DFT results

compound, theory, z(Pd) − z(top atoms of clean surface) [Å], off-centre displacement of the palladium atom [Å], Pd–Nb NN distance [Å], Pd Bader charge [e], maximal displacement magnitude among host atoms [Å]
Pd in place of one Nb atom 4.6 Å below the Nb(110) surface, rev-vdW-DF2, -4.59, 0.01, 2.85, -1.22, 0.05